Simulation summary

1. TiSnO4 (space group Cmmm): r2SCAN's bands fitted to HSE06's (with spin-orbit coupling) input bandgap (HSE06+SOC) 3.39 eV